crystal; symmetry; theory; surface energy γ [J m-2]
GeSi4Cl2(10-10) slab; P-3m1; r2SCAN+D4; 0.87